DFT results

r2SCAN meta-GGA gives monoclinic LiVO3 (C2/c) an average QTAIM atomic volume of Li of 3.3 Å3, an average QTAIM atomic volume of V of 7.4 Å3 and an average QTAIM atomic volume of O of 15.8 Å3.
r2SCAN meta-GGA predicts that tetragonal Nb5Ge3 has an average QTAIM atomic volume of Nb of 15.9 Å3 and an average QTAIM atomic volume of Ge of 18.2 Å3.
r2SCAN meta-GGA gives VThN3 (P1) an average QTAIM atomic volume of Th of 17.2 Å3, an average QTAIM atomic volume of V of 6.8 Å3 and an average QTAIM atomic volume of N of 11.9 Å3.
r2SCAN+rVV10 predicts that C16H14Cl2CuN4S2 (P2_1/c) has an average QTAIM atomic volume of Cu of 12.6 Å3, an average QTAIM atomic volume of C of 10.0 Å3, an average QTAIM atomic volume of N of 13.9 Å3, an average QTAIM atomic volume of H of 6.1 Å3, an average QTAIM atomic volume of S of 25.5 Å3 and an average QTAIM atomic volume of Cl of 32.9 Å3.
r2SCAN meta-GGA predicts that DyMnB4 (Pbam) has an average QTAIM atomic volume of Dy of 13.3 Å3, an average QTAIM atomic volume of Mn of 9.6 Å3 and an average QTAIM atomic volume of B of 8.8 Å3.
r2SCAN+rVV10 predicts that CsPaAs2 (R-3m) has an average QTAIM atomic volume of Cs of 38.3 Å3, an average QTAIM atomic volume of Pa of 22.0 Å3 and an average QTAIM atomic volume of As of 35.4 Å3.
r2SCAN+rVV10 gives Tl6Hg3Se2S (C2/m) an average QTAIM atomic volume of Hg of 31.7 Å3, an average QTAIM atomic volume of Tl of 28.2 Å3, an average QTAIM atomic volume of Se of 32.3 Å3 and an average QTAIM atomic volume of S of 28.2 Å3.
r2SCAN+U gives SrV2O10As2 (P2_12_12_1) an average QTAIM atomic volume of Sr of 18.4 Å3, an average QTAIM atomic volume of V of 7.0 Å3, an average QTAIM atomic volume of As of 7.6 Å3 and an average QTAIM atomic volume of O of 14.8 Å3.
r2SCAN meta-GGA gives TaMo10 (C2/m) an average QTAIM atomic volume of Ta of 14.8 Å3 and an average QTAIM atomic volume of Mo of 15.9 Å3.
r2SCAN meta-GGA predicts that InSr6Ba3 (P2_1/m) has an average QTAIM atomic volume of Ba of 64.3 Å3, an average QTAIM atomic volume of Sr of 47.9 Å3 and an average QTAIM atomic volume of In of 68.8 Å3.
r2SCAN meta-GGA gives Ti2Tl2O7 (C2/m) an average QTAIM atomic volume of Tl of 16.5 Å3, an average QTAIM atomic volume of Ti of 7.9 Å3 and an average QTAIM atomic volume of O of 16.0 Å3.
r2SCAN+U gives CrTi3Sb2P6O24 (P1) an average QTAIM atomic volume of Cr of 8.1 Å3, an average QTAIM atomic volume of Ti of 7.2 Å3, an average QTAIM atomic volume of Sb of 26.0 Å3, an average QTAIM atomic volume of P of 2.8 Å3 and an average QTAIM atomic volume of O of 15.4 Å3.
r2SCAN meta-GGA predicts that Mg3HfCo8 (R3m) has an average QTAIM atomic volume of Mg of 5.5 Å3, an average QTAIM atomic volume of Hf of 14.5 Å3 and an average QTAIM atomic volume of Co of 16.1 Å3.
r2SCAN meta-GGA predicts that Ca5Bi6O8Br12 (Immm) has an average QTAIM atomic volume of Ca of 13.2 Å3, an average QTAIM atomic volume of Bi of 20.0 Å3, an average QTAIM atomic volume of O of 13.2 Å3 and an average QTAIM atomic volume of Br of 37.3 Å3.
r2SCAN+rVV10 gives MgAl2Te2Se2 (C2) an average QTAIM atomic volume of Mg of 7.3 Å3, an average QTAIM atomic volume of Al of 7.3 Å3, an average QTAIM atomic volume of Te of 48.8 Å3 and an average QTAIM atomic volume of Se of 40.7 Å3.
r2SCAN meta-GGA gives Pt2Sc2La (I4/mmm) an average QTAIM atomic volume of La of 24.4 Å3, an average QTAIM atomic volume of Sc of 11.8 Å3 and an average QTAIM atomic volume of Pt of 33.2 Å3.
r2SCAN meta-GGA predicts that AuAg4Pt (P4/mmm) has an average QTAIM atomic volume of Pt of 18.2 Å3, an average QTAIM atomic volume of Ag of 16.1 Å3 and an average QTAIM atomic volume of Au of 18.8 Å3.
r2SCAN meta-GGA gives In2AuNa (Cmcm) an average QTAIM atomic volume of Na of 9.6 Å3, an average QTAIM atomic volume of Au of 29.7 Å3 and an average QTAIM atomic volume of In of 26.6 Å3.
r2SCAN+rVV10 gives CsPSeS2 (Immm) an average QTAIM atomic volume of Cs of 36.1 Å3, an average QTAIM atomic volume of P of 11.9 Å3, an average QTAIM atomic volume of Se of 32.1 Å3 and an average QTAIM atomic volume of S of 35.0 Å3.
r2SCAN meta-GGA predicts that α-Zn3BO7P has an average QTAIM atomic volume of Zn of 9.4 Å3, an average QTAIM atomic volume of B of 1.7 Å3, an average QTAIM atomic volume of P of 2.8 Å3 and an average QTAIM atomic volume of O of 14.0 Å3.
r2SCAN+U predicts that tetragonal CoNa2P2O7 has an average QTAIM atomic volume of Na of 9.3 Å3, an average QTAIM atomic volume of Co of 11.0 Å3, an average QTAIM atomic volume of P of 2.9 Å3 and an average QTAIM atomic volume of O of 16.8 Å3.
r2SCAN meta-GGA predicts that Pd4NbTi (Pmmm) has an average QTAIM atomic volume of Ti of 10.0 Å3, an average QTAIM atomic volume of Nb of 13.3 Å3 and an average QTAIM atomic volume of Pd of 17.2 Å3.
r2SCAN meta-GGA gives MnNi2Pd9 (P4/mmm) an average QTAIM atomic volume of Mn of 10.7 Å3, an average QTAIM atomic volume of Ni of 11.2 Å3 and an average QTAIM atomic volume of Pd of 15.4 Å3.
r2SCAN meta-GGA gives IrInGe (P4/nmm) an average QTAIM atomic volume of Ir of 23.1 Å3, an average QTAIM atomic volume of In of 19.2 Å3 and an average QTAIM atomic volume of Ge of 15.1 Å3.
r2SCAN meta-GGA gives In4Zn3AuBa2 (P-4m2) an average QTAIM atomic volume of Ba of 27.9 Å3, an average QTAIM atomic volume of Au of 28.4 Å3, an average QTAIM atomic volume of Zn of 21.8 Å3 and an average QTAIM atomic volume of In of 27.0 Å3.
r2SCAN meta-GGA predicts that Zn3LaSr (Cmcm) has an average QTAIM atomic volume of Sr of 20.4 Å3, an average QTAIM atomic volume of La of 28.8 Å3 and an average QTAIM atomic volume of Zn of 26.8 Å3.
r2SCAN meta-GGA gives LuNiGe (Pnma) an average QTAIM atomic volume of Lu of 14.2 Å3, an average QTAIM atomic volume of Ni of 15.7 Å3 and an average QTAIM atomic volume of Ge of 19.9 Å3.
r2SCAN+rVV10 predicts that Cu3K2FrAs2 (R-3m) has an average QTAIM atomic volume of Fr of 39.4 Å3, an average QTAIM atomic volume of K of 20.6 Å3, an average QTAIM atomic volume of Cu of 20.0 Å3 and an average QTAIM atomic volume of As of 32.8 Å3.
r2SCAN meta-GGA gives U2PbSrO8 (R-3m) an average QTAIM atomic volume of Sr of 15.7 Å3, an average QTAIM atomic volume of Pb of 19.7 Å3, an average QTAIM atomic volume of U of 13.9 Å3 and an average QTAIM atomic volume of O of 12.9 Å3.
r2SCAN+rVV10 gives C12H20N12Na2NiO18 (P-1) an average QTAIM atomic volume of Na of 8.5 Å3, an average QTAIM atomic volume of Ni of 11.6 Å3, an average QTAIM atomic volume of C of 3.8 Å3, an average QTAIM atomic volume of O of 17.5 Å3, an average QTAIM atomic volume of N of 12.6 Å3 and an average QTAIM atomic volume of H of 2.0 Å3.
r2SCAN meta-GGA gives NiFe2 (Cmcm) an average QTAIM atomic volume of Fe of 11.3 Å3 and an average QTAIM atomic volume of Ni of 12.2 Å3.
r2SCAN meta-GGA gives PtRhW (I4mm) an average QTAIM atomic volume of W of 13.0 Å3, an average QTAIM atomic volume of Rh of 14.8 Å3 and an average QTAIM atomic volume of Pt of 16.8 Å3.